crystal; symmetry; theory; elastic stiffness constant C44 [GPa]; VRH Poisson's ratio
Sn3S4Se2; P3m1; MACE-MPA-0+D3(BJ) (machine-learned potential); 9.78; 0.249